Computed values

compound	case	theory	defect's donor level, below the conduction-band bottom [eV]	defect's acceptor level, above the valence-band top [eV]	defect's deepest level, from the nearer band edge [eV]	peak of the defect's emission [eV]	defect's classical barrier to capture [eV]
8-MnP₄	Ni_Mn defect	r2SCAN, against HSE06's band edges	0.78	1.28	0.78	0.77	1.49